PdCs4P2Se8 (P21/c, No. 14) / r2SCAN+rVV10 / hole effective mass at 9 degrees from the crystallographic a direction 1.0 m_0 / m* of holes at 9° from the normal to (001) 5.3 m_0 / effective hole mass parallel to b 5.7 m_0
Rb3SmTm2Te6 (C2/m) / r2SCAN+rVV10 / hole effective mass along the a axis 0.37 m_0 / effective hole mass parallel to b 0.37 m_0 / out-of-plane hole effective mass (⊥ ab) 2.6 m_0
AcOHS (P3m1, No. 156) / r2SCAN / m_h (∥ ab) 1.1 m_0 / c-axis hole effective mass 1.1 m_0
InKF3 (C2/m, No. 12) / r2SCAN / effective hole mass parallel to b 0.94 m_0 / c-axis hole effective mass 4.3 m_0
KMnAlH6 (P-6m2) / r2SCAN / m_h (∥ ab) 2.6 m_0 / c-axis hole effective mass 30 m_0
NH4NiGa2(PO4)3·2H2O (C2/c, No. 15) / r2SCAN+U / hole effective mass at 9 degrees from the crystallographic a direction 3.1 m_0 / effective hole mass parallel to b 7.1 m_0 / m* of holes at 9° from the normal to (001) 18 m_0
Ta3NdO9 (P21/m, No. 11) / r2SCAN / effective hole mass parallel to b 2.3 m_0 / effective mass of holes in a direction inclined at 5° to [101] 3.4 m_0 / hole effective mass at 27 degrees from the crystallographic a direction 19 m_0
CeCm(PO4)2 (I-4m2, No. 119) / r2SCAN+U / c-axis hole effective mass 41 m_0